Q: What does DFT (PBEsol) give for the (110) surface of ZrTiGe2Si2 in F222 (4.3 Å film)?
A: The mean nearest-neighbor separation is 2.543 Å, the film thickness (nucleus to nucleus) is 2.868 Å and the shortest interatomic distance d_min is 2.472 Å.

Task: estimate the DFT (PBEsol) result for the (010) facet of o-ZrRuP (3.9 Å film).
Answer: mean nearest-neighbor separation 2.418 Å, film thickness (nucleus to nucleus) 2.385 Å and shortest interatomic distance d_min 2.347 Å

Task: estimate the DFT (PBEsol) result for the (112̄0) facet of C1 Ga2 O1 in P3m1 (8.3 Å film).
Answer: mean nearest-neighbor separation 1.924 Å, film thickness (nucleus to nucleus) 6.950 Å and shortest interatomic distance d_min 1.886 Å

Task: estimate the DFT (PBEsol) result for the (001) surface of Pt2Mo-type VNi2 in Immm (15.0 Å film).
Answer: mean nearest-neighbor separation 2.478 Å, film thickness (nucleus to nucleus) 13.68 Å and shortest interatomic distance d_min 2.473 Å

Q: What does DFT (PBE) give for a (001) film of NiO (about 8 Å thick, with Zn for the outermost Ni)?
A: The mean nearest-neighbor separation is 2.104 Å, the out-of-plane distance between the outermost atoms is 6.482 Å and the nearest-neighbor distance between a substituted site and the rest of the film is 2.107 Å.

Task: estimate the DFT (PBE) result for the (100) facet of Ge1 La1 Pt2 Si1 in P4/nmm (8.7 Å film).
Answer: mean nearest-neighbor separation 2.597 Å, film thickness (nucleus to nucleus) 6.813 Å and shortest interatomic distance d_min 2.408 Å

Task: estimate the DFT (PBE) result for the (101̄0) facet of B4 ZnO (5.7 Å film).
Answer: mean nearest-neighbor separation 1.893 Å, film thickness (nucleus to nucleus) 3.827 Å and shortest interatomic distance d_min 1.871 Å

Task: estimate the DFT (PBEsol) result for the (112̄0) facet of Al1 As1 Ga1 N1 in P3m1 (7.0 Å film).
Answer: mean nearest-neighbor separation 2.012 Å, film thickness (nucleus to nucleus) 6.688 Å and shortest interatomic distance d_min 1.834 Å

Q: What does DFT (PBEsol) give for a (100) surface slab of Ge1 O2 (about 11 Å thick, with Se for the outermost O)?
A: The mean nearest-neighbor separation is 1.971 Å, the out-of-plane distance between the outermost atoms is 12.54 Å and the nearest-neighbor distance between a substituted site and the rest of the film is 2.489 Å.

Task: estimate the DFT (PBEsol) result for the (001) facet of Co1 Ge1 Ni1 Si1 in P2₁/m (5.8 Å film).
Answer: mean nearest-neighbor separation 2.284 Å, film thickness (nucleus to nucleus) 4.621 Å and shortest interatomic distance d_min 2.263 Å

Task: estimate the DFT (PBE) result for the (11-20) surface of MgSiN2 in P3m1 (6.2 Å film).
Answer: mean nearest-neighbor separation 1.769 Å, film thickness (nucleus to nucleus) 5.204 Å and shortest interatomic distance d_min 1.636 Å

Q: What does DFT (PBE) give for the (111) facet of Ag in Fm3̄m (9.6 Å film)?
A: The mean nearest-neighbor separation is 2.917 Å, the film thickness (nucleus to nucleus) is 7.136 Å and the shortest interatomic distance d_min is 2.910 Å.